Computed values

a regular Si-N bond near the interface of Si3N4 on Si(001) (0.5 Å into the Si from interface 1, total charge 0, reaction: Si-N + H2O → Si-OH + H-N) was studied in HSE06 + transition-state theory with a kT/h prefactor (remark: one path at one site in one model; not checked against measurements), where its log10 k_−1 (k_−1 in s⁻¹, reverse step, ZPE-corrected) at 125 °C equals 4.1 and its log10 k_−1 (k_−1 in s⁻¹, reverse step, ZPE-corrected) at 400 °C equals 8.0.

the reaction Ti(N(CH3)2)2Cl* → Ti(N(CH3)2)Cl* + N(CH3)2* on Al-terminated Al3Ti(110) was studied in harmonic transition-state theory on optB88-vdW//rev-vdW-DF2 (remark: the same calculation in rev-vdW-DF2 missed its lab check on barriers; the program warned about an electronic state), where its log10 of the reverse rate constant in s⁻¹ at 300 °C, per site at unit coverages equals 6.1.

One H2 molecule in amorphous Nb2O5 (at one cell's bottleneck, in a ring of 6 Nb and 6 O atoms, centred 1.95 Å from the nearest atom of the undisturbed glass, closest contact H to O 1.93 Å) was studied in r2SCAN+rVV10 (remark: a learned potential made the glass), where its site-to-site jump distance across the barrier equals 4.3 Å, its Δr_max of the glass atoms (initial to final state of the jump) equals 0.2 Å, its energy barrier for that single jump from its higher-energy side at coarser settings equals 0.53 eV and its barrier height of that single hop above the lower of its two minima, at coarser numerical settings equals 0.75 eV.

Within RPBE on rescaled r2SCAN geometries, a free-standing (111) slab, 1.82 nm thick, of molybdenum (Mo) [Im-3m, no. 229] (20 monolayers) (remark: not checked against measurements) is found to have a formation energy per atom relative to the parent bulk crystal at 0 K of 0.305 eV atom⁻¹ and an excess energy normalized by the nominal surface area at 0 K of 2.80 J/m².